First-principles data

r2SCAN gives CaYCu2Ge2 in P-3m1 a density of states within about 0.4 eV of the Fermi level of 0.468 states/eV per atom.

optB88-vdW predicts that In2Ga2P3Sb in Cm has a density of states within about 0.4 eV of the Fermi level of 0.037 states/eV per atom.

BEEF-vdW predicts that B on the C site in CaLa2CBi in P4/mmm (x_B = 16.7%) has a density of states within about 0.4 eV of the Fermi level of 0.593 states/eV per atom.

HLE17 gives YCu2O4 in I41/a a density of states within about 0.4 eV of the Fermi level of 0.260 states/eV per atom, a spin polarisation near the Fermi level of 69.14 % and a largest spin moment on one atom of 0.275 μB.

MS-PBEl gives a neutral vacant Ir site in IrNiCu2Al4 in Cmm2 (32-atom supercell) a density of states within about 0.4 eV of the Fermi level of 0.301 states/eV per atom.

WC gives K on the Sr site in SrMg2Au in Cmcm (substituted fraction x = 1/8) a density of states within about 0.4 eV of the Fermi level of 0.534 states/eV per atom.

r2SCAN predicts that Ag on the Cu site in MnCo2CuN in P2/m (substituted fraction x = 1/6) has a density of states within about 0.4 eV of the Fermi level of 0.548 states/eV per atom, a spin polarisation near the Fermi level of -55.24 %, a net spin moment of the cell of 39.82 μB and a largest spin moment on one atom of 3.278 μB.

BEEF-vdW predicts that Cr substituting for Fe in FeB4 in Pnnm (1 in 8) has a density of states within about 0.4 eV of the Fermi level of 0.360 states/eV per atom.

r2SCAN gives a neutral vacant S site (next to 1 Cr, 1 Mg and 2 Mn) in Mg2CrMn3S8 in R-3m (28-atom supercell) a density of states within about 0.4 eV of the Fermi level of 0.340 states/eV per atom, a spin polarisation near the Fermi level of 81.16 %, a net spin moment of the cell of 30 μB and a largest spin moment on one atom of 3.964 μB.

PBEsol gives La2Cu3Ga4Ge in P-4m2 a density of states within about 0.4 eV of the Fermi level of 0.413 states/eV per atom.

r2SCAN+rVV10 gives Bi on the Ge site in NbGe2 in P3212 (substituted fraction x = 1/18) a density of states within about 0.4 eV of the Fermi level of 0.341 states/eV per atom.

r2SCAN gives TiTaMoAl in P4mm a density of states within about 0.4 eV of the Fermi level of 0.521 states/eV per atom.

N12 predicts that Zn on the Al site in Zr3AlC2 MAX phase in P63/mmc (substituted fraction x = 1/6) has a density of states within about 0.4 eV of the Fermi level of 0.375 states/eV per atom.

r2SCAN predicts that Mg substituting for Zn in BaSr2Zn in C2/m (1 in 8) has a density of states within about 0.4 eV of the Fermi level of 0.983 states/eV per atom.

r2SCAN predicts that Ru substituting for Sr in cubic perovskite SrFeO3 in Pm-3m (1 in 8) has a density of states within about 0.4 eV of the Fermi level of 0.219 states/eV per atom, a spin polarisation near the Fermi level of 1.18 %, a net spin moment of the cell of 32.91 μB and a largest spin moment on one atom of 3.553 μB.

optB88-vdW predicts that SrPd2SnP in Fmm2 has a density of states within about 0.4 eV of the Fermi level of 0.449 states/eV per atom.

HSE12s predicts that Sb substituting for Sn (site 2 of 3) in Ir5Sn7 in I4mm (1 in 21) has a density of states within about 0.4 eV of the Fermi level of 0.263 states/eV per atom.

HSE12s predicts that WVO4 in Pmn21 has a density of states within about 0.4 eV of the Fermi level of 0.089 states/eV per atom, a spin polarisation near the Fermi level of 22.35 % and a largest spin moment on one atom of 1.573 μB.

PBEsol gives Mo2P3 in Amm2 a density of states within about 0.4 eV of the Fermi level of 0.222 states/eV per atom.

r2SCAN predicts that Ga on the Pt site in MnCo3PtNi3 in Pmm2 (substituted fraction x = 1/4) has a density of states within about 0.4 eV of the Fermi level of 0.792 states/eV per atom, a spin polarisation near the Fermi level of -58.54 %, a net spin moment of the cell of 45.36 μB and a largest spin moment on one atom of 3.570 μB.

HSE12s predicts that RuRh2Ga3 in P4/mmm has a density of states within about 0.4 eV of the Fermi level of 0.192 states/eV per atom.

AM05 gives modified-fluorite RuO2 a density of states within about 0.4 eV of the Fermi level of 0.566 states/eV per atom.

r2SCAN predicts that Na on the La site in T′-La2CuO4 (substituted fraction x = 1/10) has a density of states within about 0.4 eV of the Fermi level of 0.623 states/eV per atom.

SCAN+rVV10 predicts that Li2RhGa in F-43m has a density of states within about 0.4 eV of the Fermi level of 0.291 states/eV per atom.